PBEsol run on Cu2In (Cmcm), at 2 GPa finished: mean density of states in a window of roughly ±0.2 eV centred on EF = 0.279 states/eV per atom
HSE12s run on 1T-VSe₂ (P3̄m1), under uniaxial strain of -1% in the [0001] direction finished: net spin moment = 0.47 μB per atom
optB88-vdW run on CdI2-type SiS₂ finished: calculated direct band gap = 1.985 eV
SevenNet-0 (machine-learned potential) run on Sr₂LuBiO₆ (C2/m) (remark: without LO-TO splitting) finished: ω_max(Γ) = 647 cm-1